Computed values

* polar orthorhombic (Pca21) ZrO₂ with Sc on 6.25% of the cation sites and compensating vacancies on 1.56% of the O sites, (001) film at 0% biaxial strain, one quasi-random Zr30Sc2O63 cell: DFT (LDA) (remark: not checked against measurements) lattice constant a 5.201 Å, lattice constant b 5.015 Å, lattice constant c 5.041 Å
* polar orthorhombic (Pca21) HfO₂ with Ba on 6.25% of the cation sites and compensating vacancies on 3.12% of the O sites, (001) film at 0% biaxial strain, one quasi-random Hf30Ba2O62 cell: DFT (LDA) (remark: not checked against measurements) lattice constant a 5.226 Å, lattice constant b 4.973 Å, lattice constant c 5.054 Å
* B2 YTl: RPBE lattice constant a 3.848 Å [lab value: a = 3.751 Å (CsCl type, 298 K)]
* calcium- and zirconium-codoped wurtzite AlN, with 8.33% and 8.33% of cation sites occupied, respectively, (0001) film at -3% biaxial strain, one quasi-random Al40Ca4Zr4N48 cell: r²SCAN+rVV10 (remark: not checked against measurements) lattice constant a 3.110 Å, lattice constant c 5.164 Å
* Ca-substituted Ruddlesden-Popper Sr₂TiO₄ (4 Ca on Sr sites per 4 f.u.), lowest arrangement found, stress-free, space group P-421m, the ideal Ruddlesden-Popper cell's axes a ≤ b: DFT-PBEsol (remark: not checked against measurements) lattice constant a 3.864 Å, lattice constant b 3.864 Å, lattice constant c 12.026 Å, volume per formula unit 89.79 Å³, mean bond angle at the anions that join octahedra 173.2 degrees
* magnesium- and hafnium-codoped wurtzite AlN, with 8.33% and 8.33% of cation sites occupied, respectively, (0001) film at -2% biaxial strain, one quasi-random Al40Mg4Hf4N48 cell: DFT (LDA) (remark: not checked against measurements) lattice constant a 3.092 Å, lattice constant c 5.040 Å
* w-GaN:In with In at 8.33% of cation sites, (0001) film at +1% biaxial strain, one quasi-random Ga44In4N48 cell: r²SCAN+rVV10 (remark: not checked against measurements) lattice constant a 3.239 Å, lattice constant c 5.190 Å
* Zn/Zr co-doped rocksalt GaN with 12.5% Zn and 12.5% Zr on the cation sites, stress-free, one quasi-random Ga36Zn6Zr6N48 cell: DFT-r2SCAN (remark: not checked against measurements) lattice constant a 4.299 Å